Computed values

According to HSE06 at r²SCAN's lattice, the F_O–Va_Si pair in alpha-quartz SiO₂ (charge state -1, C1 symmetry) has a d(F–Si) at the defect of 1.567 Å and an O-O bond distance at the defect site of 1.444 Å.
At the HSE06 on r²SCAN geometries level, an In atom (with a share of the trapped electrons; neighbours O at 2.07, 2.15, 2.19 and 2.30 Å; nearest metal In at 2.96 Å; 1.95 Å from the defect) at an O vacancy (charge 0; the missing O was bonded to 3 In; nearest metals In at 1.9 Å, In at 2.0 Å, In at 3.0 Å, Zn at 3.3 Å and In at 3.6 Å) in low-density a-InGaZnO₄ model with ρ = 4.75 g·cm⁻³ (remark: such values missed their lab check, which had only other elements; a learned potential made the glass) shows a nuclear quadrupole interaction constant C_Q(¹¹⁵In) of 228 MHz and a quadrupolar asymmetry of 0.10.
At the CCSD(T) with measured sublimation enthalpies level, the reaction Ru(PhEt)(chd)(g) + 11 O2(g) → Ru(s) + C6H6(g) + 8 CO2(g) + 6 H2O(g) (PhEt: ethylbenzene, chd: 1,3-cyclohexadiene) shows an enthalpy of reaction at 298 K of -49.11 eV.
According to r²SCAN+rVV10, the reaction AsH3(g) → AsH2* + H* (dissociative adsorption) at the two atoms of one dimer (bare Si and bare Si) on clean Ge(001)-2×1 terminated by a monolayer of Si (surface cell area 2.56 nm²) (remark: this method missed its lab check on barriers) has an activation energy with respect to the adsorbed reactant of 0.52 eV, a transition-state energy relative to the separated reactants of -0.45 eV and an activation energy for the back reaction of 2.09 eV.
According to rev-vdW-DF2//r²SCAN+rVV10, the reaction GeH2* → Ge* + H2(g) (elimination from an adsorbed fragment; the group's H leaves with one of its own H atoms) bridging neighbouring atoms of two dimers in one row (Ge and Ge) on otherwise bare Ge(001)-(2×1) (surface cell area 2.56 nm²) (remark: not checked against measurements; a higher saddle may lie on the way; other bonds change too; the surface rearranged as it relaxed) has an activation energy of 1.19 eV and a backward barrier from the adsorbed products of 0.32 eV.
At the DFT (r2SCAN) level, F on O's site in Pb2ZrTiO6 [R3m] (on the 9b site with 1 Ti + 1 Zr neighbours at a mean 2.05 Å) shows an unpaired electron count at charge +1 of 0.0 and an unpaired electron count at charge 0 of 1.
According to ωB97X-D3(BJ), gaseous HfCl2⁺ (doublet, cation of: hafnium dichloride) has a Hirshfeld charge q(Hf) of 1.05 e, a per-atom Cl Hirshfeld charge of -0.02 e, a Hirshfeld ρ_s(Hf) of 0.97 and a per-atom Cl Hirshfeld spin population of 0.01.
According to DFT (r2SCAN), an O atom (bonded to 2 In and 1 Ga; to 2 In, 1 Ga and 1 Zn without the defect; 2.45 Å from the defect) at an O vacancy (charge +2; the missing O was bonded to 3 In and 1 Ga; nearest metals In at 2.2 Å, In at 2.3 Å, In at 2.4 Å, Ga at 2.4 Å and In at 3.1 Å) in amorphous indium gallium zinc oxide with an atomic ratio of In:Ga:Zn = 4:1:1 (remark: such values missed their lab check; a learned potential made the glass) has a C_Q (e²qQ/h) of ¹⁷O of 4.82 MHz and a quadrupolar asymmetry of 0.23.
At the r²SCAN + harmonic transition-state theory level, a C dangling bond (backed by three Si) near the interface of nitrided SiO2 on the polar faces of 4H-SiC (0.9 Å into the 4H-SiC from interface 2, the C face, (000-1), of 4H-SiC against nitrided SiO2, total charge 0, reaction: C• + H2 → C-H + H) (remark: one path at one site in one model; only H's modes are counted; no tunnelling; the same calculation in HSE06 missed its lab check) shows a reverse-rate isotope ratio, H over D, at T = 125 °C of 2.3 and a reverse-rate isotope ratio, H over D, at T = 400 °C of 1.8.
According to scalar-relativistic MP2, the isolated neutral Ar–Ar diatomic system (lowest electronic state found, relative to the separated-atom limit) (remark: the same calculation in r2SCAN missed its lab check on noble gases' repulsion below 80 eV) has an energy relative to the separated atoms at R = 2 Å of 4.446 eV, an energy relative to the separated atoms at R = 2.2 Å of 2.229 eV, an energy relative to the separated atoms at R = 2.4 Å of 1.077 eV, an energy relative to the separated atoms at R = 2.6 Å of 0.497 eV, an energy relative to the separated atoms at R = 2.8 Å of 0.214 eV and an energy relative to the separated atoms at R = 3 Å of 0.080 eV.
At the r²SCAN+rVV10 level, wurtzite GaN with Sc on 33.3% of the cation sites, with the dopants confined to every second basal plane (stress-free, Ga32Sc16N48 cell) shows an effective number of nearest neighbors of Sc of 4.0, a d_mean(Sc), bond length of 2.058 Å, an effective number of nearest neighbors of Ga of 4.0, a d_mean(Ga), bond length of 1.968 Å, an effective number of nearest neighbors of N of 3.9 and a d_mean(N), bond length of 1.993 Å.
According to HSE06 (relaxed in HSE06), F_O in a-Ga₂O₃ (mean of the values at the individual sites) (remark: a learned potential made the glass; not checked against measurements) has a ΔE for filling V_O with ½F₂ (q = 0 → +1, E_F = E_CBM, negative if favorable) of -3.57 eV and a ΔE for filling V_O with ½F₂ (q = +2 → +1, E_F = E_CBM, negative if favorable) of -5.27 eV.
At the r²SCAN + Landauer transport level, the CsCl-type NiAl(110)–rock-salt TaN(111)–CsCl-type NiAl(110) trilayer with 7 atomic planes of Ta-terminated TaN (stacking sequence from the bottom, 8:11:8 surface-cell match, coherency strain at most 2.4%, relative azimuthal rotation of close-packed rows between neighbours 8° then 8°) (remark: this method missed its lab check on sharp joins of pure metals; an idealized interface) shows a RA product of 2.67 fΩ m², a R̄ of 73.3 % and a Landauer conductance per unit area of 0.2745 ×10¹⁵ S/m².
According to DFT (r2SCAN), Si3Ge (P-4m2) with Sn on 2.08% of the Ge sites (2.5×10²⁰ cm⁻³) (ordered alloy, periodic array of neutral dopants, at the undoped r2SCAN lattice) (remark: not checked against measurements) has a mean Δa/a_0 (free cell) of 0.083 %, a fractional change in the c lattice constant if the supercell were relaxed of 0.086 %, a lattice strain perpendicular to the c axis upon cell relaxation of 0.082 %, a ratio of linear lattice strain to dopant concentration, ε/N of 3.31 Å^3 and a computed ΔE_g from dopant-induced strain only of 0.005 eV.
According to DFT (r2SCAN), a Br_O center in monoclinic HfO₂ [P2₁/c, No. 14] (at the O site with 3 Hf neighbors (average distance 2.08 Å), spin moment 0 μB in the +5 charge state and 1 μB in the +4 charge state) (remark: it has rearranged away from the named sites; one charge is never the lowest (negative U); an unsure charge correction; one charge would lose its carrier to a band; from an extrapolated curve; such barriers missed their lab check, and real ones can be far lower) has a Marcus-theory energy barrier to electron capture, initial charge +5 of 1.75 eV.
According to r²SCAN-D4//PBE0-D3(BJ), the gas-phase reaction SbF3 + H2O → SbF2(OH) + HF (remark: not checked against measurements; the saddle lies below the separated products; the barrier from the reactants' complex may be much higher) has a single-step enthalpy barrier at 298 K from separated reactants of 15.8 kJ/mol.